- Ge3C (P3m1): PET-MAD-S 1.6 (machine-learned potential) polycrystalline shear modulus in the Voigt-Reuss-Hill approximation 59.38 GPa, Young's modulus E in the Hill approximation 147.4 GPa, c11 164.8 GPa, c12 49.14 GPa, c13 50.14 GPa, c33 236.7 GPa
- IrCo2 (C2/c): MACE-MPA-0 (machine-learned potential) polycrystalline shear modulus in the Voigt-Reuss-Hill approximation 123.6 GPa, Young's modulus E in the Hill approximation 316.2 GPa
- beta′-CuZn: MACE-MPA-0 (machine-learned potential) polycrystalline shear modulus in the Voigt-Reuss-Hill approximation 33.89 GPa, Young's modulus E in the Hill approximation 92.35 GPa, c11 120.8 GPa, c12 107.4 GPa, c44 83.73 GPa, νH 0.362 [experiment: shear modulus = 36.9 GPa (298 K, Hill average of single-crystal elastic constants, ultrasonic), C11 = 129.1 GPa (bcc, single crystal, ordered), C12 = 109.7 GPa (bcc, single crystal, ordered), C44 = 82.4 GPa (single crystal), Poisson's ratio = 0.356 (298 K, adiabatic, Hill average of single-crystal elastic constants, ultrasonic); CuZn (bcc): Young's modulus = 98.067 GPa (polycrystal)]
- Al2NP (R3m): PBE+D3 (remark: doubtful: the k-mesh, or the interpolation on it, may be too coarse) polycrystalline shear modulus in the Voigt-Reuss-Hill approximation 56.24 GPa, Young's modulus E in the Hill approximation 144.7 GPa, c11 183.0 GPa, c12 73.42 GPa, c13 57.94 GPa, c33 282.9 GPa
- MnRu2CoGe2 (P3m1): SevenNet-l3i5 (machine-learned potential) polycrystalline shear modulus in the Voigt-Reuss-Hill approximation 35.88 GPa, Young's modulus E in the Hill approximation 101.5 GPa, c11 277.0 GPa, c12 202.7 GPa, c13 149.1 GPa, c33 251.7 GPa
- ordered Sc0.75Ga0.25N (I4/mmm): DFT (PBE) polycrystalline shear modulus in the Voigt-Reuss-Hill approximation 135.1 GPa, Young's modulus E in the Hill approximation 329.2 GPa, c11 342.4 GPa, c12 111.7 GPa, c13 127.8 GPa
- CeGeO4 (I41/a): SevenNet-0 (machine-learned potential) polycrystalline shear modulus in the Voigt-Reuss-Hill approximation 51.94 GPa, Young's modulus E in the Hill approximation 139.1 GPa, νH 0.339, longitudinal sound velocity vl (polycrystalline) 5.884 km/s, polycrystalline transverse sound velocity 2.903 km/s, Debye temperature ΘD from the average sound velocity 418.9 K
- ZrSiSe (P4/nmm): DFT (PBEsol) (remark: doubtful) polycrystalline shear modulus in the Voigt-Reuss-Hill approximation 83.19 GPa, Young's modulus E in the Hill approximation 203.2 GPa, c11 228.1 GPa, c12 79.48 GPa, c33 174.0 GPa, νH 0.221
- 4H-CdI2 (P63mc): r2SCAN+rVV10 polycrystalline shear modulus in the Voigt-Reuss-Hill approximation 9.46 GPa, Young's modulus E in the Hill approximation 24.27 GPa, energy per atom referenced to the R-3m structure -0.01 meV per atom [experiment: CdI2 (CdI2 type, P-3m1): shear modulus = 8.51 GPa (298 K, Hill average from single-crystal constants, Brillouin scattering)]
- hcp Ag (P63/mmc): EAM (force field) polycrystalline shear modulus in the Voigt-Reuss-Hill approximation 30.10 GPa, Young's modulus E in the Hill approximation 82.41 GPa, c11 152.6 GPa, c12 92.89 GPa, c13 68.86 GPa, c33 178.0 GPa [experiment: Ag (Fm-3m): Young's modulus = 82.7 GPa (isotropic); Ag (fcc, Fm-3m): shear modulus = 28 GPa]
- BiRuO3 (R3m): SevenNet-l3i5 (machine-learned potential) polycrystalline shear modulus in the Voigt-Reuss-Hill approximation 27.20 GPa, Young's modulus E in the Hill approximation 75.33 GPa, c11 169.3 GPa, c12 122.4 GPa, c13 92.53 GPa, c33 101.8 GPa
- Ba2AlNbO6 (P4/mmm): DFT (PBEsol) polycrystalline shear modulus in the Voigt-Reuss-Hill approximation 110.4 GPa, Young's modulus E in the Hill approximation 271.9 GPa, c11 323.9 GPa, c12 105.5 GPa, c13 106.3 GPa
- VWCN (P3m1): SevenNet-l3i5 (machine-learned potential) polycrystalline shear modulus in the Voigt-Reuss-Hill approximation 162.5 GPa, Young's modulus E in the Hill approximation 414.7 GPa, c11 553.2 GPa, c12 251.6 GPa, c13 117.3 GPa, c33 696.4 GPa
- ordered LiTa0.5Nb0.5Se3 (R3): SevenNet-0 (machine-learned potential) polycrystalline shear modulus in the Voigt-Reuss-Hill approximation 7.92 GPa, Young's modulus E in the Hill approximation 19.72 GPa, c11 31.42 GPa, c12 7.76 GPa, c13 5.47 GPa, c33 19.51 GPa
- SrAg4SbBi (R3m): SevenNet-0 (machine-learned potential) polycrystalline shear modulus in the Voigt-Reuss-Hill approximation 6.86 GPa, Young's modulus E in the Hill approximation 19.61 GPa, c11 76.74 GPa, c12 46.95 GPa, c13 31.86 GPa, c33 54.51 GPa
- anti-NiAs-type NbN, started as NiAs type: PET-OMat-S (machine-learned potential) polycrystalline shear modulus in the Voigt-Reuss-Hill approximation 178.2 GPa, Young's modulus E in the Hill approximation 445.9 GPa, c11 477.2 GPa, c12 193.8 GPa, c13 170.9 GPa, c33 694.5 GPa [experiment: NbN (phase not stated): shear modulus = 156 GPa (isotropic average); NbN (ε, hexagonal, P63/mmc): Young's modulus = 483.4 GPa]
- Fe2CoPd (P-6m2): SevenNet-0 (machine-learned potential) polycrystalline shear modulus in the Voigt-Reuss-Hill approximation 34.49 GPa, Young's modulus E in the Hill approximation 97.35 GPa, c11 203.6 GPa, c12 171.8 GPa, c13 132.1 GPa, c33 409.6 GPa
- In3PAsSb (P3m1): PET-MAD-S 1.6 (machine-learned potential) polycrystalline shear modulus in the Voigt-Reuss-Hill approximation 24.09 GPa, Young's modulus E in the Hill approximation 62.78 GPa, c11 87.92 GPa, c12 36.73 GPa, c13 31.99 GPa, c33 101.0 GPa
- LiIn3 (Pm-3m), on the lattice of YIn3: DFT (PBEsol) polycrystalline shear modulus in the Voigt-Reuss-Hill approximation 9.91 GPa, Young's modulus E in the Hill approximation 26.80 GPa, c11 45.38 GPa, c12 22.71 GPa, c44 9.06 GPa, νH 0.352
- HfVCN (R3m): PET-MAD-S 1.6 (machine-learned potential) polycrystalline shear modulus in the Voigt-Reuss-Hill approximation 161.6 GPa, Young's modulus E in the Hill approximation 399.8 GPa, c11 465.1 GPa, c12 159.8 GPa, c13 148.9 GPa, c33 435.8 GPa
- ferroelectric orthorhombic ZrO2: PET-OMat-S (machine-learned potential) polycrystalline shear modulus in the Voigt-Reuss-Hill approximation 96.95 GPa, Young's modulus E in the Hill approximation 248.6 GPa, νH 0.282, longitudinal sound velocity vl (polycrystalline) 7.371 km/s, polycrystalline transverse sound velocity 4.060 km/s, Debye temperature ΘD from the average sound velocity 595.2 K [experiment: ZrO2 (monoclinic, P21/c): shear modulus = 97 GPa (polycrystal, extrapolated to zero porosity); ZrO2 (phase not stated): Young's modulus = 200 GPa (ceramic, in tension), Poisson's ratio = 0.3 (commercial gauge block ceramic), longitudinal speed of sound = 7020 m/s, or 7.02 km/s (ceramic, sample density 5.70 g/cm3), transverse speed of sound = 3660 m/s (ceramic, sample density 5.70 g/cm3)]
- ScBi2AlO6 (R3): SevenNet-l3i5 (machine-learned potential) polycrystalline shear modulus in the Voigt-Reuss-Hill approximation 50.19 GPa, Young's modulus E in the Hill approximation 134.4 GPa, c11 239.2 GPa, c12 133.1 GPa, c13 99.25 GPa, c33 158.1 GPa
- YIn2N3 (P-3m1), on the lattice of YSc2N3: DFT (PBE) polycrystalline shear modulus in the Voigt-Reuss-Hill approximation 110.8 GPa, Young's modulus E in the Hill approximation 284.9 GPa, c11 393.0 GPa, c12 150.0 GPa, c13 132.8 GPa
- CdZn5SeTe5 (P3m1): DFT (PBEsol) polycrystalline shear modulus in the Voigt-Reuss-Hill approximation 21.39 GPa, Young's modulus E in the Hill approximation 56.08 GPa, c11 78.30 GPa, c12 36.56 GPa, c13 29.16 GPa